First-principles data

We ran r2SCAN+rVV10 on LuAuO$_2$ (#194) and found that its net spin moment is 0.0 μB per atom. When CsAlMo$_2$O$_8$ (#147) is calculated with DFT-r2SCAN, the shear modulus G is 19.7 GPa and the Young's modulus E is 42 GPa.